Simulation summary

[r2SCAN] cubic zinc monoselenide [#216], under uniaxial tension along [110], all other stress components relaxed: min. phonon freq. (22.5% tensile strain, small-supercell q-points, excl. Γ acoustic modes, imaginary if < 0) = 0.30 THz
[r2SCAN] cubic scandium trialuminide [#221], Cu3Au-type structure, (100) biaxial tension, in-plane strains equal, out-of-plane direction relaxed (remark: past the first instability in r2SCAN): lowest normal-mode frequency of a small supercell at biaxial strain ε = 10% (centre-of-mass translations omitted, negative for an unstable mode) = 0.76 THz
[r2SCAN] cubic cadmium(II) telluride [#216], biaxial tension, εxx = εyy, σzz = 0, z ⊥ (110) (remark: past the first instability in r2SCAN): lowest normal-mode frequency of a small supercell at biaxial strain ε = 12% (centre-of-mass translations omitted, negative for an unstable mode) = -0.31 THz, lowest normal-mode frequency of a small supercell at biaxial strain ε = 14% (centre-of-mass translations omitted, negative for an unstable mode) = -1.09 THz
[r²SCAN+rVV10] trigonal zirconium disulphide [#164], 1T, (0001)[-1100] shear, other stresses relaxed (remark: the indices depend on the axes' setting, which may be turned 180° about c from the usual one): min. phonon freq. (10.5% shear strain, small-supercell q-points, excl. Γ acoustic modes, imaginary if < 0) = 1.51 THz
[r2SCAN] PtAl2 [Fm-3m], fluorite-type structure, in compression along [111], other stresses relaxed: lowest phonon frequency at 4% compressive strain (small-supercell wavevectors, translational modes excluded, negative if imaginary) = 1.43 THz, lowest phonon frequency at 6% compressive strain (small-supercell wavevectors, translational modes excluded, negative if imaginary) = 0.76 THz
[r2SCAN] hexagonal indium mononitride [#186], wurtzite phase, under uniaxial tensile stress in the [0001] direction: min. phonon freq. (15% tensile strain, small-supercell q-points, excl. Γ acoustic modes, imaginary if < 0) = 1.84 THz
[r2SCAN] ZnO [P63mc], wurtzite structure, in compression along [2-1-10], other stresses relaxed: lowest phonon frequency at 12% compressive strain (small-supercell wavevectors, translational modes excluded, negative if imaginary) = 1.56 THz
[r2SCAN] orthorhombic iridium monosilicide [#62], MnP prototype, b < a < c setting, [100] tensile loading, other stresses relaxed to zero: min. phonon freq. (5.6% tensile strain, small-supercell q-points, excl. Γ acoustic modes, imaginary if < 0) = 0.57 THz
[r²SCAN+rVV10] rhombohedral diantimony tritelluride [#166], tetradymite structure, stretched along [2-1-10] under uniaxial stress: min. phonon freq. (5% tensile strain, small-supercell q-points, excl. Γ acoustic modes, imaginary if < 0) = 0.36 THz
[r2SCAN] hexagonal beryllium [#194], under uniaxial tension along [0001], all other stress components relaxed: min. phonon freq. (12.5% tensile strain, small-supercell q-points, excl. Γ acoustic modes, imaginary if < 0) = 3.06 THz
[r2SCAN] trigonal lanthanum sesquioxide [#164], A-type phase, stretched along [2-1-10] under uniaxial stress: min. phonon freq. (5% tensile strain, small-supercell q-points, excl. Γ acoustic modes, imaginary if < 0) = 0.76 THz
[r2SCAN] SiC [F-43m], in hydrostatic tension: min. phonon freq. (12% avg. linear strain, small-supercell q-points, excl. Γ acoustic modes, imaginary if < 0) = 8.04 THz
[r2SCAN] hexagonal tungsten monocarbide [#187], structure type WC, uniaxial strain ⊥ (0001), laterally clamped (remark: past the first instability in r2SCAN): min. phonon freq. (15% tensile strain, small-supercell q-points, excl. Γ acoustic modes, imaginary if < 0) = -7.87 THz, min. phonon freq. (18% tensile strain, small-supercell q-points, excl. Γ acoustic modes, imaginary if < 0) = -11.52 THz, min. phonon freq. (21% tensile strain, small-supercell q-points, excl. Γ acoustic modes, imaginary if < 0) = -13.31 THz
[r²SCAN+rVV10] hexagonal carbon [#194], layered graphitic form, fully relaxed shear deformation on the (10-10)[-12-10] slip system (remark: past the first instability in r2SCAN+rVV10): min. phonon freq. (1.4% shear strain, small-supercell q-points, excl. Γ acoustic modes, imaginary if < 0) = 1.28 THz, min. phonon freq. (3.5% shear strain, small-supercell q-points, excl. Γ acoustic modes, imaginary if < 0) = 1.22 THz, min. phonon freq. (7% shear strain, small-supercell q-points, excl. Γ acoustic modes, imaginary if < 0) = 1.14 THz, min. phonon freq. (14% shear strain, small-supercell q-points, excl. Γ acoustic modes, imaginary if < 0) = 0.90 THz, min. phonon freq. (21% shear strain, small-supercell q-points, excl. Γ acoustic modes, imaginary if < 0) = 0.53 THz, min. phonon freq. (28% shear strain, small-supercell q-points, excl. Γ acoustic modes, imaginary if < 0) = -4.68 THz